DFT results

Compound, Case, Theory, Remark, Result
amorphous 3:1:2 indium-gallium-zinc oxide, "O atom (bonded to 2 In and 1 Zn; 2.72 Å from the defect) at an O vacancy holding two H (charge 0; as two H on metals; the missing O was bonded to 2 In, 1 Ga and 1 Zn; nearest metals In at 2.1 Å, In at 2.1 Å, Ga at 2.3 Å, Zn at 2.8 Å and Ga at 3.3 Å)", DFT-r2SCAN, not checked against measurements; a learned potential made the glass; includes a lasting rearrangement of the glass; with the core hole its sign may differ, initial-state O 1s core-level shift (CLS) from the mean O binding energy in the defect-free film -0.45 eV; change in the atom's initial-state O 1s binding energy on introducing the defect 0.22 eV
"InGaZnO4 (amorphous, quench rate = 270 K/ps)", "O atom (neighbours Ga at 1.83 Å (which has 4 O), In at 2.10 Å (5 O), In at 2.30 Å (5 O)), defect-free, quenched sample 3", DFT-r2SCAN, not checked against measurements; a learned potential made the glass, initial-state O 1s core-level shift (CLS) from the mean O binding energy in the defect-free film -0.15 eV
non-crystalline In-Zn oxide of metal composition In:Zn = 1:1, "O atom (bonded to 2 In and 1 Zn; 3.28 Å from the defect) at interstitial H (charge -1; as a hydroxyl; nearest metals Zn at 2.4 Å, Zn at 2.6 Å, Zn at 2.7 Å, Zn at 2.7 Å and Zn at 2.9 Å)", DFT-r2SCAN, "not checked against measurements; a learned potential made the glass; it may ionize in a larger cell; metals trap two of the electrons, and in HSE06 such forms are almost never as stable as charge +1; includes a lasting rearrangement of the glass; without the cell's charged background, about 0.2 eV higher per unit of positive charge; with the core hole its sign may differ", initial-state O 1s core-level shift (CLS) from the mean O binding energy in the defect-free film -0.35 eV; change in the atom's initial-state O 1s binding energy on introducing the defect 0.05 eV
amorphous In-Ga-Zn oxide (In:Ga:Zn = 1:2:1), "O atom (bonded to 2 In and 1 Ga; 3.04 Å from the defect) at interstitial H (charge +1; as a hydroxyl; nearest metals Ga at 2.4 Å, In at 2.6 Å, In at 2.7 Å, In at 2.9 Å and In at 3.0 Å)", DFT-r2SCAN, "not checked against measurements; a learned potential made the glass; without the cell's charged background, about 0.2 eV higher per unit of positive charge; with the core hole its sign may differ", initial-state O 1s core-level shift (CLS) from the mean O binding energy in the defect-free film -0.46 eV; change in the atom's initial-state O 1s binding energy on introducing the defect -0.09 eV
amorphous 5:1:6 indium-gallium-zinc oxide, "O atom (bonded to 1 In, 1 Ga and 2 Zn; 2.89 Å from the defect) at an O vacancy (charge 0; the missing O was bonded to 1 In, 1 Ga and 2 Zn; nearest metals Ga at 1.5 Å, In at 2.0 Å, Zn at 2.1 Å, Zn at 2.8 Å and Zn at 2.9 Å)", DFT-r2SCAN, not checked against measurements; a learned potential made the glass; with the core hole its sign may differ, initial-state O 1s core-level shift (CLS) from the mean O binding energy in the defect-free film 0.03 eV; change in the atom's initial-state O 1s binding energy on introducing the defect -0.13 eV
amorphous In-Ga-Zn oxide (In:Ga:Zn = 2:1:1), "O atom (neighbours Ga at 1.85 Å (which has 4 O), Zn at 1.95 Å (4 O), Zn at 2.05 Å (5 O), Zn at 2.07 Å (4 O); 2.57 Å from the defect) at interstitial H (charge -1; as H on metal; nearest metals Zn at 1.7 Å, Zn at 1.8 Å, In at 2.1 Å, In at 3.1 Å and In at 3.3 Å)", DFT-r2SCAN, "not checked against measurements; a learned potential made the glass; usually not the lowest form at this charge; without the cell's charged background, about 0.2 eV higher per unit of positive charge; with the core hole its sign may differ", initial-state O 1s core-level shift (CLS) from the mean O binding energy in the defect-free film 0.10 eV; change in the atom's initial-state O 1s binding energy on introducing the defect -0.43 eV
amorphous 3:2:1 indium-gallium-zinc oxide, "O atom (bonded to 1 In and 2 Ga; 2.97 Å from the defect) at interstitial H (charge +1; as a hydroxyl; nearest metals Ga at 2.4 Å, Ga at 2.7 Å, In at 2.8 Å, Ga at 3.1 Å and Ga at 3.4 Å)", DFT-r2SCAN, "not checked against measurements; a learned potential made the glass; without the cell's charged background, about 0.2 eV higher per unit of positive charge; with the core hole its sign may differ", initial-state O 1s core-level shift (CLS) from the mean O binding energy in the defect-free film 0.98 eV; change in the atom's initial-state O 1s binding energy on introducing the defect 0.04 eV
amorphous 4:2:3 indium-gallium-zinc oxide, "O atom (bonded to 3 In and 1 Zn; 2.63 Å from the defect) at interstitial H (charge -1; as H on metal; nearest metals In at 1.9 Å, In at 1.9 Å, Ga at 2.8 Å, Ga at 2.9 Å and In at 3.2 Å)", DFT-r2SCAN, "not checked against measurements; a learned potential made the glass; usually not the lowest form at this charge; without the cell's charged background, about 0.2 eV higher per unit of positive charge; with the core hole its sign may differ", initial-state O 1s core-level shift (CLS) from the mean O binding energy in the defect-free film -0.30 eV; change in the atom's initial-state O 1s binding energy on introducing the defect -0.10 eV
amorphous 3:1:1 indium-gallium-zinc oxide, "O atom (bonded to 2 In and 2 Zn; 2.83 Å from the defect) at interstitial H (charge -1; as H on metal; nearest metals In at 1.8 Å, Ga at 1.9 Å, In at 2.8 Å, In at 3.0 Å and In at 3.2 Å)", DFT-r2SCAN, "not checked against measurements; a learned potential made the glass; usually not the lowest form at this charge; without the cell's charged background, about 0.2 eV higher per unit of positive charge; with the core hole its sign may differ", initial-state O 1s core-level shift (CLS) from the mean O binding energy in the defect-free film -0.50 eV; change in the atom's initial-state O 1s binding energy on introducing the defect -0.03 eV
amorphous 5:1:3 indium-gallium-zinc oxide, "O atom (neighbours Zn at 2.02 Å (which has 4 O), Zn at 2.04 Å (4 O), In at 2.18 Å (5 O), In at 2.21 Å (6 O)), defect-free, quenched sample 3", DFT-r2SCAN, not checked against measurements; a learned potential made the glass, initial-state O 1s core-level shift (CLS) from the mean O binding energy in the defect-free film 0.33 eV
non-crystalline In-Ga oxide of metal composition In:Ga = 3:1, "O atom (bonded to 4 In; 3.48 Å from the defect) at interstitial H (charge -1; as H on metal; nearest metals In at 1.8 Å, In at 2.0 Å, Ga at 3.3 Å, Ga at 3.4 Å and Ga at 3.5 Å)", DFT-r2SCAN, "not checked against measurements; a learned potential made the glass; usually not the lowest form at this charge; includes a lasting rearrangement of the glass; without the cell's charged background, about 0.2 eV higher per unit of positive charge; with the core hole its sign may differ", initial-state O 1s core-level shift (CLS) from the mean O binding energy in the defect-free film -0.24 eV; change in the atom's initial-state O 1s binding energy on introducing the defect -0.01 eV
non-crystalline Ga-Zn oxide of metal composition Ga:Zn = 2:1, "O atom (bonded to 3 Ga; 3.30 Å from the defect) at interstitial H (charge +1; as a hydroxyl; nearest metals Zn at 2.2 Å, Zn at 2.4 Å, Zn at 2.5 Å, Ga at 2.7 Å and Zn at 2.9 Å)", DFT-r2SCAN, "not checked against measurements; a learned potential made the glass; without the cell's charged background, about 0.2 eV higher per unit of positive charge; with the core hole its sign may differ", initial-state O 1s core-level shift (CLS) from the mean O binding energy in the defect-free film -0.52 eV; change in the atom's initial-state O 1s binding energy on introducing the defect 0.11 eV